First-principles data

Calculations on C6H5NO3 (P21/m) (at 2 GPa) with rev-vdW-DF2 yield a mh* (harmonic average over directions) of 2.133 m_0.

With PBEsol, we obtain for Zr3Pd4Sb2As2 (I-42m, No. 121) a mh* (harmonic average over directions) of 0.504 m_0.

Calculations on AuAlGeSe4 (I-4, No. 82) (in the AuAlSiSe4 lattice) with TASK (remark: doubtful) yield a mh* (harmonic average over directions) of 1.375 m_0.

With r2SCAN+D3(BJ), we obtain for C5H3I2N (Fmm2, No. 42) (at 2 GPa) a mh* (harmonic average over directions) of 0.809 m_0.

Calculations on tungsten bronze K2LaNb5O15 (-3.6% biaxial strain in (001), no Poisson relaxation) with AM05 yield a mh* (harmonic average over directions) of 2.609 m_0.

With PBEsol, we obtain for Ba5N2SeS (Cm, No. 8) (in the Sr5N2SeS lattice) a mh* (harmonic average over directions) of 1.334 m_0.

Calculations on Ge3Cl2Br4 (P-3m1) with rev-vdW-DF2 (remark: doubtful) yield a mh* (harmonic average over directions) of 3.807 m_0.

Calculations on C2Cl6Zn (P21/c, No. 14) (at 2 GPa) with rVV10 yield a mh* (harmonic average over directions) of 1.377 m_0.